{"formula": "gamma-Nb4N3", "xc": "r²SCAN+SOC", "calculated energy band gap [eV]": 0.0, "experimental value": "NbN0.75 (alloy): band gap 0 eV (metallic, no gap)"}
{"formula": "wurtzite zinc sulphide", "sg": "P63mc, #186", "case": "shear strain of +4.5% between the [1-100] and [0001] directions", "xc": "DFT-r2SCAN", "lowest zone-center optical phonon frequency (negative if imaginary) [cm^-1]": 71.86}
{"formula": "Rh2Pd3", "sg": "I4/mmm, #139", "xc": "DFT-r2SCAN", "lowest zone-center optical phonon frequency (negative if imaginary) [cm^-1]": 88.40}
{"formula": "Rb2AcYTe2S2", "sg": "P2/m, #10", "xc": "PET-MAD-S 1.6 (machine-learned potential)", "ΔHf [eV atom⁻¹]": -1.9}
{"formula": "Cu3Co4Ge2", "sg": "P-3m1, #164", "xc": "HISS", "calculated energy band gap [eV]": 0.0}
{"formula": "NaSbSe2", "sg": "R-3m", "case": "-0.75% biaxial strain in the (11-20) plane", "xc": "DFT-HSE06", "calculated energy band gap [eV]": 1.1, "experimental value": "unstrained NaSbSe2 (Fm-3m): band gap 1.3 eV (298 K, approximate)"}
{"formula": "CaFe2SiP", "sg": "I4mm, #107", "xc": "DFT-r2SCAN", "crystallographic density Dx [g/cc]": 4.810, "average nearest-neighbor distance [angstrom]": 2.373, "Fe–neighbour distance averaged over the 4 closest atoms [angstrom]": 2.215}
{"formula": "K3ClI2", "sg": "P-3m1, #164", "xc": "MACE-MPA-0 (machine-learned potential)", "remark": "without LO-TO splitting", "maximum zone-center phonon frequency (no LO-TO splitting) [cm^-1]": 161}